Compound; Symmetry; Theory; Average electron effective mass [m_e]
ZnMg2As2; P3m1; r2SCAN meta-GGA; 0.23
NaInS2; R-3m; r2SCAN meta-GGA; 0.44